First-principles data

scandium trialuminide (No. 221), hafnium impurity atoms dissolved, rich limits from the elemental reference phases or the onset of spontaneous vacancy formation, neglecting secondary compound phases
functional: r2SCAN
remark: this method missed its lab check; this route is in doubt
equilibrium activation energy Q for diffusion via Al vacancies in the Al-rich limit, measured from its lowest-energy site: 5.62 eV
activation energy for Al-vacancy-mediated diffusion at equilibrium under Sc-rich conditions, referenced to the most stable site: 2.34 eV

the gas-phase dissociation SnH3(OMe) → SnH3 + OCH3
functional: ωB97M-V//ωB97X-D3(BJ)
remark: not checked against measurements
bond cleavage energy at 0 K: 3.21 eV

diamond cubic Si (Fd-3m), Al on Si's site next to Au on Si's site, charge +1, spin 1/2, about Cs symmetry, nucleus: Si with 4 Si at 2.35 to 2.36 Å, 3.74 Å from the atom with the most spin, mean of 2 alike
functional: r2SCAN on HSE06 geometries
remark: the isotropic part lacks core polarization
isotropic hyperfine interaction with the ²⁹Si nucleus: -15.7 MHz
axial spin-dipolar term b of the ²⁹Si A-tensor (A∥ = a_iso + 2b): -4.24 MHz

InGaZnO4 in the amorphous state, O atom (neighbours In at 2.08 Å (which has 5 O), In at 2.12 Å (4 O), In at 2.38 Å (4 O); H at 2.25 Å; 2.16 Å from the defect) at an O vacancy holding one H (charge -1; as H on metal; the missing O was bonded to 3 In and 1 Ga; nearest metals In at 1.6 Å, In at 1.8 Å, In at 2.2 Å, Zn at 3.5 Å and Ga at 3.6 Å)
functional: r2SCAN
remark: such values missed their lab check; a learned potential made the glass; metals trap two of the electrons, and in HSE06 such forms are almost never as stable as charge +1
electric quadrupole coupling constant C_Q of the O-17 nucleus: 5.01 MHz
EFG tensor asymmetry: 0.31

In-Ga-Zn oxide (amorphous, 1:3:2 metal atomic ratio), O atom (bonded to 2 Ga and 1 Zn; 3.22 Å from the defect) at interstitial H (charge -1; as a hydroxyl; nearest metals Ga at 2.4 Å, Zn at 2.7 Å, Ga at 2.9 Å, In at 3.1 Å and In at 3.2 Å)
functional: HSE06 on r2SCAN geometries
remark: such values missed their lab check; a learned potential made the glass; metals trap two of the electrons, and in HSE06 such forms are almost never as stable as charge +1; includes a lasting rearrangement of the glass
electric quadrupole coupling constant C_Q of the O-17 nucleus: 6.08 MHz

bare Ru(0001), tricarbonyl(trimethylenemethane)ruthenium adsorbed on a full inhibitor layer of thiophene (bound by thiophene → C4H4S*; 2.5 per nm²), less one molecule per cell,, 1.57 nm² cell
functional: r2SCAN+rVV10
remark: not checked against measurements; it binds more strongly between the inhibitors
adsorption energy for molecular (undissociated) adsorption, negative if favourable: -0.85 eV

CoSi2 (Fm-3m), free-standing 1.24 nm thick (100) film, 9 atomic layers, both faces Si-terminated, 300 K, current along [011]
functional: r2SCAN
remark: not checked against measurements
Sharvin conductance per unit width: 13.3 G₀/nm
conductance per unit cross-section in the ballistic limit: 0.833 ×10¹⁵ S/m²
area-normalized ballistic conductance relative to bulk: 1.04
σ/σ_bulk in the constant relaxation time approximation with τ = τ_bulk: 0.962

reaction Mo(PhMe)* + O* → Mo(cyclo[C(CH2)CHCHCHCHCH])* + OH* on Mo(110)
functional: rev-vdW-DF2
remark: this method missed its lab check; the barrier may be far too high, as the path may not begin at the reactant's lowest pose
activation barrier from reactants adsorbed at infinite separation: 2.01 eV

clean tungsten (110) versus OH-terminated amorphous SiO2 (4.1 OH/nm²), initial uptake of HfCl4 after the inhibitor butyltrihydroxysilane (100 Pa; a layer with a one-molecule gap in each cell wherever it stays), p_precursor = 10 Pa
functional: transition-state theory on r2SCAN+rVV10 (no better than guessing on published processes)
remark: this method missed its lab check on sticking probabilities; first steps on ideal surfaces, not a film's selectivity; one patch of a glass that a learned potential made; the slab has a lower form; this approach missed its lab check on selectivity; uptake on SiO2 may be too high; uptake on W(110) is rough
decadic logarithm of the uptake rate ratio r(W(110))/r(SiO2) at 150 °C: -7.1
decadic logarithm of the uptake rate ratio r(W(110))/r(SiO2) at 250 °C: -6.8
decadic logarithm of the uptake rate ratio r(W(110))/r(SiO2) at 350 °C: -6.5

bare (0001) face of beta-phase Si3N4, etch step HF(g) → F (on 1 Si) + H (on 1 N) (HF splitting its H-F bond, starting over Si and N), surface unit cell of 1.50 nm²
functional: r2SCAN+rVV10
remark: the surface is metastable, as it has a lower form
difference in zero-point vibrational energy between the product and the separated reactants: 0.14 eV

clean GaAs(001)-β2(2×4), reaction Ga(CH3)3(g) → Ga(CH3)2* + CH3* (dissociative adsorption) at the two atoms of one dimer (bare As and bare As), the dimer is a top one, 2.55 nm² cell
functional: HSE06-D3(BJ)//r2SCAN+rVV10
remark: r2SCAN+rVV10 missed its lab check on barriers; a barrierless path may exist
activation energy from the adsorbed state: 1.37 eV
apparent activation energy (TS relative to the separated reactants): 0.61 eV
energy barrier of the reverse step: 2.08 eV
energetic span of the reaction path (largest rise from any state to a later one): 1.37 eV

antifluorite diiridium phosphide, J ⟂ [10-1] within the (111) surface plane, single crystal, Fuchs-Sondheimer-type diffuse surfaces with p = 0
functional: r2SCAN + a Boltzmann size-effect model
remark: not checked against measurements; its bulk resistivity comes from a calculation that missed its lab check; the lattice has imaginary phonons at 295 K in one or more functionals
resistivity of a 5 nm wide square wire at 295 K: 22.0 μΩ·cm
resistivity of a 10 nm wide square wire at 295 K: 12.9 μΩ·cm
resistivity of a 20 nm wide square wire at 295 K: 8.32 μΩ·cm

amorphous SiO2 with 4.1 OH per nm², reaction [C2H3O2]* + Hf(NO3)4 → NO3* + [C2H3O2]Hf(NO3)3 at a full inhibitor layer of acetic acid (bound by AcOH + OH* → C2H3O2* + H2O; 3.4 per nm²), less one molecule per cell,, 1.45 nm² cell
functional: optB88-vdW//r2SCAN+rVV10
remark: not checked against measurements; one patch of a glass that a learned potential made; the slab has a lower form
apparent barrier (transition state vs. separated reactants): 0.45 eV
activation barrier from the adsorbed state: 1.95 eV
E(adsorbed products) − E(separated reactants): -0.61 eV
reaction energy between isolated reactants and isolated products: 0.18 eV

e + C3F3 → F + CFCCF+ + 2e (dissociative ionization, gas phase), parent molecule: trifluoropropargyl radical
functional: r2SCAN-D4//ωB97X-D3(BJ)
remark: not checked against measurements
thermochemical reaction threshold ΔE(0 K): 13.58 eV

H2O adsorbate on non-crystalline HfO2 with an areal density of 6.7 OH groups per nm², adsorbed without dissociation, 0.84/nm²
functional: r2SCAN+rVV10
remark: not checked against measurements; one small patch, and a learned potential made the glass
adsorption energy (negative if bound): -0.96 eV

N_O at the head-to-tail 90° (011) DW in o-HfO2 (Pca21), a twin that exchanges b and c, by the operation (a,c,b), charge -1, defect at (0.25, 0.75, 0.75) of the non-polar parent's cell, 3-fold O site, one defect per 74 Å² of wall
functional: r2SCAN on r2SCAN+rVV10 geometries
remark: not checked against measurements; the periodic cell distorts the wall's potential step; the wall slides freely from some places; uncorrected for its images' field, which can attract the wall
binding energy of the defect to the domain wall, positive for attraction: 0.120 eV